DFT results

According to PBE+D3(BJ), caesium bromide (CsBr) (Fm3̄m, no. 225) (fixed CsCl cell) (remark: doubtful) has a hole effective mass m_h* harmonically averaged over directions of 1.443 m0.

At the GGA-PBEsol level, β-germanium(IV) nitride (P6₃/m, no. 176) shows a hole effective mass m_h* harmonically averaged over directions of 6.668 m0.